First-principles data

compound; symmetry; case; functional; remark; energy of substitution [eV]
AlNbCN; P3m1, No. 156; hafnium substitutional on niobium (next to 1 C and 4 N), 1 out of 12; optPBE-vdW; doubtful: it includes the strain energy of another functional's geometry; -0.9
ScIn2GaN4; R3m, No. 160; cadmium substitutional on indium (site 2 of 2), 1 out of 8; PET-OMAD-S (machine-learned potential); -; 1.3
cubic In2Ge2O7; -; calcium substitutional on indium, 1 out of 8; r²SCAN; -; -1.7
Cd3SbClI2; Pm, No. 6; tellurium substitutional on iodine (2-fold site), 1 out of 8; PET-OMAD-S (machine-learned potential); doubtful: it relaxed to a cell whose proportions differ from the given one's by over 8%; 1.4
tetradymite-type Bi2Se2Te; -; arsenic substitutional on bismuth, 1 out of 14; HSE; doubtful: it includes the strain energy of another functional's geometry; 0.8
lithium niobate-type ZnGeO3; -; indium substitutional on zinc, 1 out of 8; PET-OMAD-S (machine-learned potential); -; 0.6
B2 NiAl; Pm-3m, No. 221; tungsten substitutional on nickel, 1 out of 16; r²SCAN; -; 2.6
Ta2AuAl; Immm, No. 71; copper substitutional on gold, 1 out of 9; GGA-PBEsol; -; 0.8
tetragonal WO3; P4/nmm, No. 129; gold substitutional on tungsten, 1 out of 8; r²SCAN; doubtful: two programs disagree under PBEsol; 13.0
Sr2TlSbO6; R-3, No. 148; germanium substitutional on thallium, 1 out of 4; PET-OMAD-S (machine-learned potential); -; -2.4
Ba2UCuO6; I4/m, No. 87; hydrogen substitutional on oxygen (4-fold site), 1 out of 18; r²SCAN; -; 3.5
Sb3Te2; R-3m, No. 166; iodine substitutional on tellurium, 1 out of 26; GGA-PBEsol; -; -0.6
MgMnC2O6; R-3, No. 148; iron substitutional on manganese, 1 out of 4; WC; doubtful: it includes the strain energy of another functional's geometry; 1.3
TaSe2; P-6m2; P substituting for Se (site 1 of 4), 1 in 24; r2SCAN+D3(BJ); -; 1.4
SnGe13; P1; Sb substituting for Ge (site 12 of 13), 1 in 26; HSE; doubtful: it includes the strain energy of another functional's geometry; 1.0
NaCl-type ScSe; -; molybdenum substitutional on scandium, 1 out of 16; PET-OMAD-S (machine-learned potential); -; 4.0
cryolite-type Na3NiF6; -; chlorine substitutional on fluorine (site 2 of 3), 1 out of 24; r²SCAN; -; 2.3
In2AlTe4; I-42m, No. 121; bismuth substitutional on indium, 1 out of 8; HSE; doubtful: it relaxed to a cell whose proportions differ from the given one's by over 8%; 0.8
SnGeBi2Te5; R3m; Cl substituting for Te (next to 6 Bi), 1 in 20; rVV10; -; -0.7
RhCoZnGa; F-43m, No. 216; lead substitutional on gallium, 1 out of 8; r2SCAN+SOC; -; 2.2
Zr3AlC2 MAX phase; -; chromium substitutional on aluminum, 1 out of 6; HSE; -; 1.9
famatinite-type InGa3P4; I-42m; Cd substituting for In, 1 in 4; GGA-PBEsol; -; 0.9
Ir3Pt; P4/mmm; Ni substituting for Pt, 1 in 8; BEEF-vdW; -; 0.0
SrTl2SnCl6; R3, No. 146; bromine substitutional on chlorine (site 2 of 2), 1 out of 18; MACE-MPA-0 (machine-learned potential); -; 0.3
L12 NbRu3; -; indium substitutional on niobium, 1 out of 8; HSE; doubtful; 2.4
La5Sn3O; P63/mcm, No. 193; bismuth substitutional on tin, 1 out of 12; DFT-LDA; doubtful: it includes the strain energy of another functional's geometry; -0.6
W2NiB2; Immm, No. 71; sulfur substitutional on boron, 1 out of 14; SOGGA11; doubtful: it includes the strain energy of another functional's geometry; 2.9
stannite Cu2ZnSiTe4; I-42m, No. 121; sulfur substitutional on tellurium, 1 out of 16; DFT-LDA; -; -0.8
Rh2Pt9Au; P4/mmm, No. 123; silver substitutional on rhodium, 1 out of 4; MACE-MPA-0 (machine-learned potential); -; 0.2
BaLaTe2; R-3m, No. 166; phosphorus substitutional on tellurium, 1 out of 14; GGA-PBEsol; -; 0.4
RbKMg2H6; P4/mmm, No. 123; cesium substitutional on potassium, 1 out of 4; r²SCAN; -; 0.5
NbSe2; P63/mmc; As substituting for Nb (site 1 of 2), 1 in 12; r2SCAN+D3(BJ); -; 3.4